| Crystal | Case | Theory | Remark | Result |
|---|---|---|---|---|
| a-InGaZnO4 | 24 In atoms, defect-free, quenched sample 1 | LAK on r2SCAN geometries | such values missed their lab check, which had only other elements; a learned potential made the glass | site-averaged absolute value of C_Q for ¹¹⁵In (all In sites) 212 MHz; mean absolute ¹¹⁵In quadrupolar coupling constant C_Q over the 16 sites coordinated by 5 O atoms 234 MHz; mean absolute ¹¹⁵In quadrupolar coupling constant C_Q over the 8 sites coordinated by 6 O atoms 169 MHz |
| In-Ga-Zn oxide (amorphous, 1:2:1 metal atomic ratio) | defect-free | LAK on r2SCAN geometries | such values missed their lab check, which had only other elements; a learned potential made the glass | mean absolute ¹¹⁵In quadrupolar coupling constant C_Q averaged over 4 quenched samples 205 MHz; smallest site-averaged ¹¹⁵In C_Q magnitude among 4 quenched models 193 MHz; mean absolute C_Q(¹¹⁵In), max. of 4 quenched samples 218 MHz; scatter (1σ) of the mean size of the quadrupole coupling C_Q of ¹¹⁵In (over 4 quenched samples) 14 MHz |
| In-Ga-Zn oxide (amorphous, 2:2:1 metal atomic ratio) | 28 In atoms, defect-free, quenched sample 4 | r2SCAN with semicore states | such values missed their lab check, which had only other elements; a learned potential made the glass | site-averaged absolute value of C_Q for ¹¹⁵In (all In sites) 248 MHz; mean absolute ¹¹⁵In quadrupolar coupling constant C_Q over the 14 sites coordinated by 5 O atoms 240 MHz; mean absolute ¹¹⁵In quadrupolar coupling constant C_Q over the 12 sites coordinated by 6 O atoms 245 MHz |
| a-In2O3 | 72 In atoms, defect-free, quenched sample 3 | LAK on r2SCAN geometries | such values missed their lab check, which had only other elements; a learned potential made the glass | site-averaged absolute value of C_Q for ¹¹⁵In (all In sites) 196 MHz; mean absolute ¹¹⁵In quadrupolar coupling constant C_Q over the 3 sites coordinated by 4 O atoms 231 MHz; mean absolute ¹¹⁵In quadrupolar coupling constant C_Q over the 33 sites coordinated by 5 O atoms 194 MHz; mean absolute ¹¹⁵In quadrupolar coupling constant C_Q over the 36 sites coordinated by 6 O atoms 194 MHz |
| In-Ga-Zn oxide (amorphous, 4:2:3 metal atomic ratio) | 32 In atoms, defect-free, quenched sample 4 | r2SCAN with semicore states | such values missed their lab check, which had only other elements; a learned potential made the glass | site-averaged absolute value of C_Q for ¹¹⁵In (all In sites) 226 MHz; mean absolute ¹¹⁵In quadrupolar coupling constant C_Q over the 14 sites coordinated by 5 O atoms 241 MHz; mean absolute ¹¹⁵In quadrupolar coupling constant C_Q over the 17 sites coordinated by 6 O atoms 214 MHz |